PtAl2 (Fm-3m, No. 225), V_Pt–O complex, O coordinated by 3 Al by r2SCAN+rVV10 on rescaled r2SCAN geometries (remark: not checked against measurements; a lower, broken-up form of the interstitial isn't counted) => interstitial O–vacancy binding energy without zero-point correction (positive = attractive) 2.44 eV, trapping energy of interstitial oxygen at the vacancy (positive if trapping is favourable, including r2SCAN zero-point energy) 2.45 eV
Pd (Fm-3m, No. 225), bound vacancy–oxygen pair, O coordinated by 3 Pd by r2SCAN (remark: not checked against measurements; run without spin, though r2SCAN would give the crystal moments) => interstitial O–vacancy binding energy without zero-point correction (positive = attractive) 0.76 eV, Eb of interstitial O to the vacancy (with ZPE, Eb > 0 for attraction) 0.78 eV
TiAlN2 (I41/amd, No. 141), V_Al–O complex, O surrounded by 2 Al, 3 Ti and 1 N, lattice N moved out of its regular sites by r2SCAN+rVV10 on rescaled r2SCAN geometries (remark: not checked against measurements; a site further from the vacancy may bind it more; the lone vacancy reconstructs, with one Ti atom moved from its own site to a site of Al) => interstitial O–vacancy binding energy without zero-point correction (positive = attractive) -0.13 eV, trapping energy of interstitial oxygen at the vacancy (positive if trapping is favourable, including r2SCAN zero-point energy) -0.13 eV